First-principles data

MoWO6 (P4mm); PET-OMat-S (machine-learned potential) (remark: doubtful: the cell and its end members may not have kept one structure); mixing enthalpy with respect to P4/nmm WO3 and P4/nmm MoO3 8.452 meV/atom